[DFT (r2SCAN)] diamond-cubic Ge (Fd-3m): computed band gap = 0.37 eV